Task: estimate the DFT-r2SCAN result for Mo4AgGeC2 (space group P-6m2).
Answer: B0 201 GPa

Q: What does DFT-PBEsol give for trigonal Hf₃TaSn₂ (space group P3̄m1)?
A: The B0 is 137 GPa.

Q: What does DFT-PBEsol give for tetragonal VRuCoIn (space group P4mm)?
A: The B0 is 193 GPa.

Task: estimate the PET-MAD-S 1.6 (machine-learned potential) result for cubic Fr₂PdF₆ (space group Fm3̄m).
Answer: B0 34 GPa

Task: estimate the DFT-r2SCAN result for Ta4V3CrFe4 (space group P2/m).
Answer: B0 251 GPa

Q: What does MACE-MPA-0 (machine-learned potential) give for trigonal BaCuSeO₆ (space group P312)?
A: The B0 is 77 GPa.

Q: What does PET-OMAD-S (machine-learned potential) give for hexagonal Zr₂N₂Te (space group P6₃/mmc)?
A: The B0 is 137 GPa.

Q: What does DFT-r2SCAN give for Zr3PtNiMnAl3 (space group P-6)?
A: The B0 is 152 GPa.